First-principles data

DFT (r2SCAN) predicts that a neutral vacancy on the oxygen sublattice (v<sub>O</sub>) (site 1 of 3) in trivanadium heptaoxide in Pmmn (supercell of 40 atoms) has a net spin moment of the cell of 6 μB and a largest spin moment on one atom of 1.171 μB.

DFT (PBEsol) predicts that GePt<sub>2</sub>SiTi<sub>2</sub> in R3m has a shear modulus (Hill average) of 68.74 GPa, a Young's modulus (Hill average) of 182.1 GPa, an elastic constant C11 of 278.7 GPa and an elastic constant C12 of 128.0 GPa.

r2SCAN+rVV10 predicts that a (111)-oriented surface of NNi<sub>8</sub> in Fm-3m (8.2 Å slab) has a density of states within about 0.2 eV of the Fermi level of 1.148 states/eV per atom, a spin polarisation near the Fermi level of -61.28 % and a largest spin moment on one atom of 0.981 μB.

DFT (r2SCAN) gives a palladium atom occupying a silicon lattice site (PdSi) in dihafnium silicide in I4/mcm (doped with 12.5% palladium) a lattice constant a of 6.553 Å, a lattice constant c of 5.207 Å, a mean distance from the doped site to its 10 nearest neighbours of 2.781 Å and a change in volume per atom of 0.910 %.

DFT-LDA gives As<sub>4</sub>BGa<sub>2</sub>In in Cm (remark: doubtful: it includes the strain energy of another functional's geometry) a formation energy of -0.08 eV per atom.

HSE12 predicts that a boron atom occupying a carbon lattice site (BC) (site 4 of 5) in C<sub>5</sub>NbSi<sub>3</sub>W in P3m1 (1 of 20 replaced) has a density of states within about 0.4 eV of the Fermi level of 0.192 states/eV per atom.

DFT (r2SCAN) predicts that Pb substituting for Cr (next to 2 Br and 4 Te) in a sheet of Cr2Te2BrI (1 in 12) has a density of states within about 0.4 eV of the Fermi level of 0.228 states/eV per atom, a spin polarisation near the Fermi level of 45.73 %, a net spin moment of the cell of 32.77 μB and a largest spin moment on one atom of 3.243 μB.

hybrid DFT (HSE06) predicts that a bismuth atom occupying a tin lattice site (BiSn) in Ag<sub>2</sub>MgSe<sub>4</sub>Sn in I-4 (1 of 4 replaced) has a calculated widest gap near the Fermi level of 0.786 eV and a calculated gap between filled and empty levels of 0.000 eV.

DFT (r2SCAN) predicts that BiPd<sub>4</sub>Se in C2/m has a density of states within about 0.4 eV of the Fermi level of 0.478 states/eV per atom.

DFT (PBEsol) predicts that a (11-20)-oriented surface of BiGaO<sub>3</sub> in R-3 (10.3 Å slab) has an ionization potential of 6.06 eV.

r2SCAN+D3(BJ) predicts that Ag<sub>3</sub>Br<sub>2</sub>Cl<sub>6</sub>Cu in Cm has a density of 4.363 g/cm³, a lattice constant a of 13.32 Å, a lattice constant b of 7.125 Å, a lattice constant c of 7.154 Å and a β of the conventional cell of 121.6 °.

DFT (PBEsol) gives a (010)-oriented surface of Hg<sub>3</sub>S<sub>2</sub>Te in Cc (13.0 Å slab) a surface energy of 0.19 J/m².